Calculated properties

* 3C-SiC (F-43m), W on C's site, charge +4, W relaxed off the site, like an interstitial beside a vacancy: HSE06 distance from W to C (the 3 nearest C among the neighbors of W and of its starting site) 2.04 Å, stretching force constant between W and C (the 3 nearest C among the neighbors of W and of its starting site) 14.4 eV/Å², distance from W to Si (the 3 nearest Si among the neighbors of W and of its starting site) 2.32 Å, stretching force constant between W and Si (the 3 nearest Si among the neighbors of W and of its starting site) 18.1 eV/Å², distance from W to Si (the 4th nearest Si among the neighbors of W and of its starting site) 3.41 Å, stretching force constant between W and Si (the 4th nearest Si among the neighbors of W and of its starting site) -2.1 eV/Å²
* (0001)-oriented α-Al2O3 with its surface hydroxylated to 15.3 bridging OH per nm², surface O atom (bonded to H and 2 Al, and to Zr of the adsorbate; 0.1 Å above the adsorbate-free surface's top heavy atom) beside the adsorbed product of the step O-H* + O-ZrCl3* → (O)2ZrCl2* + HCl (earlier: ZrCl4 binds at O-H and loses Cl as HCl), coverage 0.73 per nm²: r2SCAN ΔSCF on r2SCAN+rVV10 geometries (remark: its lab check passed, but had no case like this; the product may have lower forms) core-level O 1s binding energy (from the vacuum level of the adsorbate-free surface, calibrated to one measured line) 536.15 eV, core-level O 1s binding-energy shift (relative to the substrate's own line) 1.91 eV, initial-state part of the O 1s shift (relative to the substrate's own line) 1.48 eV, final-state (screening) part of the O 1s shift (relative to the substrate's own line) 0.43 eV